compound; space group; case; theory; remark; result
ordered In0.25Al0.75; #194; (0001)-oriented surface, 12.8 Å film; DFT-r2SCAN; doubtful: it includes the strain energy of another functional's geometry; γ_surf 0.51 J/m2
In2GaAs2Sb; #156; V_Sb (q = 0) center, 24-atom cell; DFT-PBEsol; -; DOS within ~0.4 eV of E_F 0.187 states/eV per atom